r2SCAN meta-GGA run on monoclinic HfO2 (-111) slab, initially bare and then modified by exchanging O for 2 Cl (1.5 per nm²), recoil ejection of HfCl from the surface, outward-normal kick to the whole HfCl group incl. shared ligands, 6 Hf-O, 1 Hf-Cl and 1 Cl-Hf bonds to the surface, Hf 2.49 Å below the highest atom, 1.31 nm² cell, 0 K (remark: not checked against measurements) finished: energy cost of removing a neutral HfCl group with both fragment and surface held rigid = 21.60 eV
HSE06 on r2SCAN geometries run on α-quartz SiO2(0001) + 7.0 HCl nm⁻² (added to the bare, siloxane-closed surface), recoil ejection of H from the surface, kick along the outward normal to the H atom and not to its ligands, which has 1 H-Cl bond to the surface or its ligands and lies 0.05 Å below the highest atom, 1.44 nm² cell at 0 K (remark: not checked against measurements) finished: energy to remove a neutral H atom to infinity without relaxation = 4.60 eV